First-principles data

Within PET-MAD-S 1.6+D3(BJ) (machine-learned potential), Rb2AuH5 (I4mm) (+3.6% biaxial strain in the (001) plane) (remark: without LO-TO splitting) is found to have a maximum zone-center phonon frequency (no LO-TO splitting) of 2104 cm⁻¹.